Crystal & Symmetry & Theory & Result \\
\hline
PbYCuSe3 & Cmcm & r2SCAN & 6s-projected electron count per Pb site in the occupied bands 2.0; occupied Pb 6s band center relative to the valence band maximum -7.80 eV; 6p-projected electron count per Pb site in the occupied bands 1.5; 4d-projected electron count per Y site in the occupied bands 1.9; 3d-projected electron count per Cu site in the occupied bands 9.7; occupied Cu 3d band center relative to the valence band maximum -1.87 eV \\
PaCe$_3$Na$_4$Se$_8$ & R$\bar{3}$m & r²SCAN+rVV10 & 4p-projected electron count per Se site in the occupied bands 4.7; centre of gravity of the occupied Se 4p states with respect to the Fermi energy -3.78 eV \\